DFT results

r²SCAN gives tetragonal NiRu4V3(100) in I4/mmm, no. 139 (d_slab = 4.2 Å) a workfunction of 4.8 eV.
GGA-PBEsol gives a neutral Mo-site vacancy in tetragonal MoNb2W in P4/mmm, no. 123 (32-atom simulation cell) a density of states within about 0.4 eV of the Fermi energy of 0.730 states/eV per atom.
vdW-DF2 gives Bi on the Si site (5-fold site) in tetragonal CaCu4Si3 in P4/mmm, no. 123 (1 of 12 replaced) (remark: doubtful: it includes the strain energy of another functional's geometry) a ΔE_sub of 0.7 eV.
r²SCAN gives cubic CuInZr in F-43m, no. 216 an onset energy of strong light absorption (abs. coeff. 10/μm) of 0.371 eV, an optical reflectivity at a wavelength of 589 nm of 48.27 %, a n(589 nm) of 4.088 and an extinction coefficient at 589 nm of 2.391.
HSE gives monoclinic C2Si3Ta2Zr4 in C2, no. 5 a cell volume per atom of 17 Å³ per atom.
OFR2 predicts that tetragonal Ba2MoO4 in I4/mmm, no. 139 (remark: doubtful: it includes the strain energy of another functional's geometry) has a ΔHf of -2.6 eV/atom.
PBEsol+DMFT gives cubic Cu6O8Sn in Fm-3m, no. 225 a max. long-lived d moment (PM state) of 0.810 μ_B and a largest instantaneous d-electron local moment of 0.927 μ_B.
HSE predicts that the (010) surface of MgVO3 in Cmcm (10.1 Å film) has a maximum spin magnetic moment on a single atom of 0.785 μ_B.
GGA-PBEsol gives Ag on the Cd site (site 4 of 6) in trigonal Cd6STe5 in P3m1, no. 156 (1 of 18 replaced) a ΔE_sub of 1.2 eV.
GGA-PBEsol predicts that rhombohedral C2NTa4 in R-3m, no. 166 has a density of states within about 0.2 eV of the Fermi energy of 0.305 states/eV per atom.
rev-vdW-DF2 predicts that Bi on the Pb site (site 2 of 2) in monoclinic CdPb4Te5 in C2/m, no. 12 (1 of 12 replaced) (remark: doubtful: it includes the strain energy of another functional's geometry) has a ΔE_sub of 0.9 eV.
r²SCAN predicts that tetragonal As4BeMgSn2(100) in I-4, no. 82 (d_slab = 5.8 Å) has a surface energy of 0.8 J m⁻².